Simulation summary

Calculations on a defect pair of nitrogen in an interstitial position and hydrogen in an interstitial position (N_i–H_i) in monoclinic HfO2 (net spin 1 μB at charge +1 and 0 μB at charge 0, in a metastable form at charge +1) with DFT (r2SCAN) (remark: one charge is never the lowest (negative U); such values missed their lab check) yield an effective phonon energy ħΩ in charge state +1, along the +1/0 configuration coordinate of 23 meV, a ΔE_rel at q = 0, initial geometry q = +1 of 1.58 eV, a SHR in charge state 0, from the geometry of charge state +1 of 45, an effective phonon energy ħΩ in charge state 0, along the +1/0 configuration coordinate of 31 meV and a photoluminescence linewidth at 0 K for recombination of a conduction-band electron with the defect in charge state +1 of 0.57 eV.